Simulation summary

Al8Te2Se3S3 in P3m1 | r2SCAN+rVV10 | ΔHf: -0.77 eV/atom
cubic SnBaO3, -0.5% uniaxial strain parallel to [111] | vdW-DF2 (remark: without LO-TO splitting) | highest optical phonon frequency at Γ: 530 1/cm [experiment: SnBaO3 (cubic perovskite, Pm-3m): highest zone-centre phonon = 723 cm⁻¹ (single crystal, LO3 mode, flux-grown, far-IR spectroscopy)]
anti-CdCl2-type Cs2O in R-3m, +2% biaxial strain in the (0001) plane | DFT (PBEsol) | calculated band-gap energy: 0.85 eV [experiment: unstrained Cs2O (R-3m): band gap = 2.0 eV]
gamma-CuI in F-43m, at 8 GPa | DFT (PBE) | relative permittivity εr (electronic contribution, averaged over directions): 6.626 [experiment: CuI (zincblende, F-43m) at ambient pressure: electronic permittivity = 5.5]
Bi2P2Te3 in R-3m, with the lattice vectors of Bi2P2Se3 | DFT (r2SCAN) | density of electronic states g(E) within roughly 0.2 eV on either side of the Fermi level: 0.484 states/eV per atom
NbZrHfS6 in P3m1 | PBE+D3(BJ) | a: 3.520 Å | c-axis lattice parameter: 17.17 Å | mass density: 5.002 g cm⁻³ | ⟨dNN⟩: 2.520 Å | shortest S–X distance (X in the first shell): 2.505 Å | longest S bond length in the first coordination shell: 2.536 Å
YSc4In3N8 in Pm, +2% biaxial strain in the (001) plane | MACE-MPA-0 (machine-learned potential) | atomic volume: 12.8 Å^3/atom
GeScSb3Te7 in P3m1 | DFT (PBE) (remark: doubtful: it includes the strain energy of another functional's geometry) | ΔHf: -0.34 eV/atom